DFT results

* RbSmO2 [R-3m], Rb on Sm's site: HSE06 (remark: further charges may be stable; 4f levels left out) transition level above valence band (-1/-2) 1.14 eV, transition level below conduction band (-1/-2) 3.79 eV